First-principles data

We ran r2SCAN+rVV10 on the reaction In-O + H2S → In-SH + H-O of one molecule with one In-O bond in amorphous-phase In₂O₃ (one representative scissile bond (2.1 Å), attacked In centre bound to 5 O, leaving-group O bound to 4 In at 99°, 106° and 126° to the scissile bond) (remark: not checked against measurements; a learned potential made the glass; other bonds change too; the search is unsure in glasses with a metal; includes a lasting rearrangement of the glass) and found that its relative energy ΔE of the reactant complex (free gas + empty glass = 0) is 3.70 eV. When the reaction Si-O + HBr → Si-Br + H-O of one molecule with one Si-O bond in amorphous fluorinated silicon oxide (SiOF) with 7 at.% fluorine (simulation cell Si₃₆F₈O₆₈) (single site chosen for a low-energy product: bond length 1.63 Å, Si under attack with 4 O neighbors, departing O with 2 Si neighbors and a bond angle of 128°) is calculated with r2SCAN+rVV10 (remark: not checked against measurements; the glass is a bond-switching model), the relative energy ΔE of the reactant complex (free gas + empty glass = 0) is 0.12 eV. When the reaction Hf-O + CH3OH → Hf-OCH3 + H-O of one molecule with one Hf-O bond in amorphous-phase HfSiO₄ (single site chosen for a low-energy product: bond length 1.87 Å, Hf under attack with 6 O neighbors, departing O with 2 Hf neighbors and a bond angle of 149°) is calculated with rev-vdW-DF2 on r2SCAN+rVV10 geometries (remark: not checked against measurements; a learned potential made the glass; other bonds change too; the search is unsure in glasses with a metal), the relative energy ΔE of the reactant complex (free gas + empty glass = 0) is -0.25 eV. When the reaction Ga-O + H2 → Ga-H + H-O of one molecule with one Ga-O bond in amorphous-phase Ga₂O₃ (one scissile bond of 1.79 Å selected for a low-lying transition state, with 4 O around the target Ga and 2 Ga around the leaving O, whose other bond is at 103° to it) is calculated with r2SCAN+rVV10 (remark: not checked against measurements; a learned potential made the glass; other bonds change too; the search is unsure in glasses with a metal; includes a lasting rearrangement of the glass), the relative energy ΔE of the reactant complex (free gas + empty glass = 0) is 0.09 eV. We ran r2SCAN+rVV10 on the reaction In-O + NH3 → In-NH2 + H-O of one molecule with one In-O bond in amorphous-phase InGaZnO₄ (representative site with a 2.13 Å In–O bond, target In bound to 5 O, leaving O bound to 1 Ga, 2 Zn and 1 In inclined at 110°, 114° and 116° to the bond) (remark: not checked against measurements; a learned potential made the glass; other bonds change too; the search is unsure in glasses with a metal) and found that its relative energy ΔE of the reactant complex (free gas + empty glass = 0) is -0.12 eV. We ran r2SCAN on r2SCAN+rVV10 geometries on the reaction C=C + HBr → C(Br)-CH of one molecule with one C=C bond in a-C:H with 36 at.% H (modeled as C₉₆H₅₄) (at one 1.37 Å bond picked for a low product, with the attacked C bonded to 1 H and 2 C, and the double bond's other C to 3 C at angles of 108° and 127° to the bond) (remark: not checked against measurements; the glass is a bond-switching model; other bonds change too; the molecule is no longer intact at the start) and found that its relative energy ΔE of the reactant complex (free gas + empty glass = 0) is -1.17 eV. When the reaction Ge-Ge + H2 → Ge-H + H-Ge of one molecule with one Ge-Ge bond in amorphous-phase GeSe (local geometry of one site picked for a low-lying saddle point: 2.7 Å bond from the attacked Ge (bound to 3 Se, 1 Ge) to the leaving Ge (bound to 2 Se, 2 Ge, angles to the bond 101°, 113° and 127°)) is calculated with PBE0-D3(BJ) on r2SCAN+rVV10 geometries (remark: not checked against measurements; a learned potential made the glass; other bonds change too), the relative energy ΔE of the reactant complex (free gas + empty glass = 0) is 0.33 eV.